Calculated properties

Formula  Space group  Case  Functional  Remark  Energy of substitution [eV]
Al₂GaInSb₄  #6  Hg on the Al site (Hg_{Al}) (site 1 of 2), 1-in-8 replacement  PET-OMat-S (machine-learned potential)  -  0.66
PdPt₃Si₄  #6  As on the Si site (As_{Si}) (site 3 of 4), 1-in-16 replacement  PBEsol  -  1.19
HfN₃TiZr  #156  Sn on the Ti site (Sn_{Ti}), +3% (0001) epitaxial strain, dopant fraction 1/4  PBE  doubtful: it includes the strain energy of another functional's geometry  6.20
HgK₂O₂  #139  Sb on the Hg site (Sb_{Hg}), 1-in-5 replacement  PBEsol  doubtful  -0.58
AlGa₂P₂Sb  #44  Fe on the Ga site (Fe_{Ga}) (next to 2 P and 2 Sb), -2.25% biaxial strain in the (001) plane ({001} in the parent tetragonal cell), 1/10 doping  PBEsol  -  1.26
F₄SnSr  #166  O on the F site (O_{F}) (next to 3 Sn and 1 Sr), 1-in-16 replacement  PBEsol  doubtful  2.61
B₂C₂Y  #127  Ta on the Y site (Ta_{Y}), 1-in-8 replacement  PBEsol  -  3.41
MoTaW  #107  Ti on the Ta site (Ti_{Ta}), 1-in-9 replacement  r2SCAN+SOC  doubtful: it includes the strain energy of another functional's geometry  0.08
ordered Ga₀.₅Al₀.₅P  #160  Cd on the Al site (Cd_{Al}), 1-in-7 replacement  PBEsol+D3  doubtful: it includes the strain energy of another functional's geometry  1.34
Al₅As₆Ga  #25  P on the As site (P_{As}) (site 2 of 4), 1-in-12 replacement  MS2  doubtful: it includes the strain energy of another functional's geometry  -0.20
GeSi15  Amm2  In substituting for Si (site 4 of 8), 1 in 30  r²SCAN  doubtful: it includes the strain energy of another functional's geometry  1.31
GeSiO4  Cmmm  N substituting for O (next to 2 Ge and 1 Si), 1 in 16  r²SCAN  -  4.47
MgRuSn₄  #140  Zn on the Mg site (Zn_{Mg}), 1-in-4 replacement  PET-MAD-S 1.6 (machine-learned potential)  -  0.71
PtSe₂Te₂Ti  #6  P on the Se site (P_{Se}) (next to 1 Pt and 2 Ti), 1-in-8 replacement  MACE-MPA-0 (machine-learned potential)  doubtful: it includes the strain energy of another functional's geometry  1.22
GaN₃Sc₂  #164  Cd on the Ga site (Cd_{Ga}), 1-in-4 replacement  PBE  -  2.72
Al₆Re  #63  Ga on the Al site (Ga_{Al}) (site 2 of 3), 1-in-24 replacement  PET-MAD-S 1.6 (machine-learned potential)  -  0.15
AgCl₆Cs₂Y  #225  Cu on the Ag site (Cu_{Ag}), 1-in-4 replacement  LDA  doubtful: it includes the strain energy of another functional's geometry  0.26
SnSiC2  P3m1  Al substituting for Si (site 1 of 3), 1 in 9  MACE-MPA-0 (machine-learned potential)  -  -0.14
Ge₂Si₂TiZr  #3  W on the Zr site (W_{Zr}) (next to 6 Ge and 4 Si), 1-in-4 replacement  PW91  doubtful: it includes the strain energy of another functional's geometry  1.41
ordered Sn₀.₅Ge₀.₅O₂  #7  Al on the Ge site (Al_{Ge}), 1-in-4 replacement  RPBE  doubtful: it includes the strain energy of another functional's geometry  -1.26
ordered Hf₀.₅Ti₀.₅N  #59  W on the Ti site (W_{Ti}), 1-in-8 replacement  PBEsol  -  3.47
ordered PtS₀.₇₅Se₁.₂₅  #156  P on the S site (P_{S}) (site 1 of 3), 1-in-9 replacement  vdW-DF-C09  doubtful: it includes the strain energy of another functional's geometry  0.23
CrN₄Ti₃  #123  P on the N site (P_{N}) (next to 1 Cr and 5 Ti), 1-in-16 replacement  MACE-MPA-0 (machine-learned potential)  -  2.95
AgAu  R-3m  Cd substituting for Ag, 1 in 16  PET-OMat-S (machine-learned potential)  -  -0.24
PtPdSi  F-43m  Ag substituting for Pd, 1 in 8  TPSS  doubtful: it includes the strain energy of another functional's geometry  1.55
ordered Zr₀.₂₅Ti₀.₇₅O₂  #8  N on the O site (N_{O}) (site 1 of 8), 1-in-24 replacement  MACE-MPA-0+D3(BJ) (machine-learned potential)  -  3.76
Hf₂NbSi₈Ti₅  #25  Na on the Hf site (Na_{Hf}) (site 1 of 2), 1-in-4 replacement  r2SCAN+rVV10  -  2.27
ordered MoSe₀.₅Te₁.₅  #156  As on the Te site (As_{Te}) (site 1 of 3), 1-in-12 replacement  LDA  doubtful: it includes the strain energy of another functional's geometry  0.59
Al₃AsInSb₃  #160  Cd on the In site (Cd_{In}), 1-in-4 replacement  PBEsol  -  0.31
ordered Sn₀.₅Ge₀.₅O  #129  N on the O site (N_{O}) (next to 4 Ge), 1-in-16 replacement  LDA  doubtful: it includes the strain energy of another functional's geometry  3.29
HfSe₆TaZr  -  I on the Se site (I_{Se}) (next to 2 Ta and 1 Zr) in a sheet, 1-in-18 replacement  r²SCAN  doubtful: it includes the strain energy of another functional's geometry  0.19
MgCu2-type Al₂Ca  -  Si on the Al site (Si_{Al}), 1-in-16 replacement  PET-MAD-S 1.6 (machine-learned potential)  -  0.07